LDA gives a neutral vacancy on the Ni sublattice (V_Ni) in NbNi2 in I4/mmm (simulation box of 27 atoms) a density of states within about 0.4 eV of the Fermi level of 0.680 states/eV per atom.
LDA gives MgRuIrGe in F-43m a density of states within about 0.4 eV of the Fermi level of 0.475 states/eV per atom.
r2SCAN+SOC gives Ta3AlC2 in P63/mmc a density of states within about 0.4 eV of the Fermi level of 0.171 states/eV per atom.
r2SCAN+D3(BJ)-ATM+SOC predicts that Hf substituting for Ti (14-fold site) in Ti6BSb2 in P-62m (1 in 18) has a density of states within about 0.4 eV of the Fermi level of 0.569 states/eV per atom.